First-principles data

Crystal	Space group	Method	Remark	Ba₂PbO₄–Ba₂SnO₄ mixing energy (I4/mmm endmembers as reference) [meV per atom]
Ba₄SnPbO₈	Cmmm	PBE	doubtful: the cell and its end members may not have kept one structure	0.920